With PBE, we obtain for the (100) face of orthorhombic Hf2LaKO6 (space group #44) (slab thickness = 8.8 Å) (remark: doubtful: the cells may differ in a second way, such as a distortion that only some of them made, so their differences needn't come from the stated change) an electron affinity of 2.5 eV.

Calculations on a neutral B-on-N antisite (next to 1 Al and 3 B) in AlBN2 (space group P3m1) (36-atom cell, from the pure elements) with PET-OMat-S+D3(BJ) (machine-learned potential) yield a formation enthalpy of 5.0 eV.

With PBEsol, we obtain for monoclinic NiIrCoRuSi8 (space group #10) a formation energy per atom of -0.5 eV per atom.

With vdW-DF, we obtain for a neutral O vacancy in anatase TiO2 (space group I41/amd) (30-atom cell) (remark: doubtful: the moment doesn't fit the electron count, so bands are partly filled on this k-mesh) a M_tot per cell of 0.581 μB and a maximum atom-resolved spin moment of 0.081 μB.

With PBE+D3(BJ), we obtain for the (110) face of cubic zinc sulfide (slab thickness = 3.8 Å) (remark: doubtful: it includes the strain energy of another functional's geometry) a surface energy γ of 0.7 J m-2.

Calculations on the (001) face of CrB-type vanadium monoboride (slab thickness = 8.9 Å) with PW91 (remark: doubtful: it includes the strain energy of another functional's geometry) yield a surface energy γ of 3.8 J m-2.

With PET-MAD-S 1.6 (machine-learned potential), we obtain for the (11-20) face of trigonal AlGa2BAs4 (space group #156) (slab thickness = 7.7 Å) a surface energy γ of 0.5 J m-2.

With MACE-MPA-0 (machine-learned potential), we obtain for tetragonal BiSn5Na2 (space group #139) (remark: doubtful: the cell and its end members may not have kept one structure) an energy of mixing ΔE_mix (reference states: NaSn3 and NaBi3, both in space group Pm-3m) of 2.910 meV/atom.

With PBE, we obtain for the (100) face of antiferrodistortive strontium titanate (slab thickness = 5.6 Å) a mean NN distance of 1.973 angstrom, a slab thickness between the outermost nuclei of 4.698 angstrom and a minimum distance between any two atoms of 1.777 angstrom.

With PBEsol, we obtain for the (110) face of cubic boron phosphide (slab thickness = 11.2 Å) a mean NN distance of 1.930 angstrom, a slab thickness between the outermost nuclei of 9.878 angstrom and a minimum distance between any two atoms of 1.891 angstrom.

Calculations on the (100) surface of Al2O3 (space group Pbcn) (7.1 Å film) with HSE06 yield a calculated energy band gap of 5.6 eV. In experiments on bulk Al2O3 (phase not stated), the band gap is 8.7 eV (approximate value).

With PBEsol, we obtain for the (010) face of orthorhombic SnSrS3 (space group #62) (slab thickness = 7.7 Å) a surface energy γ of 0.6 J m-2.

Calculations on tetragonal InPd2Lu2 (space group #127) with r2SCAN yield a cell volume per atom of 21 A^3/atom.

With PET-OMat-S (machine-learned potential), we obtain for a neutral arsenic vacancy defect (next to 3 Al and 1 Ga) in trigonal Al2GaPAs2 (space group #156) (24-atom supercell, referenced to the pure elements) a formation enthalpy of 3.4 eV.

Calculations on monoclinic PbLiOI (space group #12) with PBEsol yield a calculated smallest direct gap of 2.421 eV.

With PET-OMat-S (machine-learned potential), we obtain for monoclinic CuCo (space group #10) a polycrystalline shear modulus in the Voigt-Reuss-Hill approximation of 66.60 GPa and a Young's modulus (Voigt–Reuss–Hill average) of 176.6 GPa.

Calculations on a (111) slab of Cu3Al (approx. thickness 8 Å, Fe instead of the outermost Al) with PBE yield a spin polarization around the Fermi energy of -39.75 % and a maximum atom-resolved spin moment of 2.891 μB.

Calculations on substitutional tungsten on the hafnium site in tetragonal GaHf2Sb3 (space group #115) (12.5% W substitution) with SCAN yield a D(E) averaged from about 0.4 eV below to about 0.4 eV above EF of 0.333 states/eV per atom.

Calculations on cubic GaLa3 (space group #221) with PBE yield a formation energy per atom of -0.3 eV per atom.

With PBE+D3(BJ), we obtain for the (001) face of sylvite (potassium chloride) (slab thickness = 15.6 Å) an electron affinity of 1.2 eV. In experiments on KCl (Fm-3m), the electron affinity is 0.38 eV (single crystal, additively coloured crystal with K colloids, 300-450 C, assuming metal work function 2.2 eV, electronic conductivity temperature dependence).

With PBEsol, we obtain for a neutral copper antisite on the tantalum site in rhombohedral CuTa (space group #166) (Cu-rich limit, 32-atom supercell) (remark: doubtful: it includes the strain energy of another functional's geometry) a formation enthalpy of 0.7 eV.

Calculations on a sheet of ScBiSb2Se3Te3 (space group Pm) (2 layers) with HSE06 (remark: doubtful) yield an electron affinity of 5.1 eV.

Calculations on the (010) surface of SrZn2Si2 (space group Imm2) (4.4 Å film) with PBEsol yield a vacuum work function of 3.6 eV.

Calculations on the (100) face of MnP-type platinum silicide (slab thickness = 8.5 Å) with PBE yield a D(E) averaged from about 0.2 eV below to about 0.2 eV above EF of 0.358 states/eV per atom.

Calculations on the (10-11) surface of CaZn2As2 (space group P-3m1) (12.9 Å film) with PBE yield a mean NN distance of 2.593 angstrom, a slab thickness between the outermost nuclei of 12.73 angstrom and a minimum distance between any two atoms of 2.442 angstrom.

Calculations on substitutional strontium on the lanthanum site (site 1 of 2) in monoclinic NbTaLa2O8 (space group #5) (1-in-4 replacement) with r2SCAN yield a M_tot per cell of 0.999 μB and a maximum atom-resolved spin moment of 0.091 μB.

Calculations on a neutral Li-on-Si antisite in LiRh2Si2 (space group P4/mbm) (30-atom cell, from the pure elements) with PET-OMAD-S (machine-learned potential) yield a formation enthalpy of 0.3 eV.

With PET-OMat-S+D3(BJ) (machine-learned potential), we obtain for monoclinic KSbSe2 (space group #13) a min. optical phonon freq. at Γ (imag. as negative) of 19.67 cm⁻¹.

Calculations on orthorhombic SnHfS4 (space group #74) with PBE yield a calculated energy band gap of 0.4 eV.

Calculations on the (110) surface of Fe3Si (space group Fm-3m) (7.9 Å film) with r2SCAN yield a D(E) averaged from about 0.2 eV below to about 0.2 eV above EF of 0.695 states/eV per atom, a spin polarization around the Fermi energy of -44.54 % and a maximum atom-resolved spin moment of 2.834 μB.

Calculations on the (11-20) face of trigonal Sn2GePb (space group #156) (slab thickness = 9.0 Å) with PBE (remark: doubtful: it includes the strain energy of another functional's geometry) yield a surface energy γ of 0.3 J m-2.

Calculations on a neutral Al vacancy (site 1 of 3) in GaAl2Sb3 (space group Cm) (36-atom cell, from the pure elements) with WC (remark: doubtful: it includes the strain energy of another functional's geometry) yield a formation enthalpy of 2.2 eV.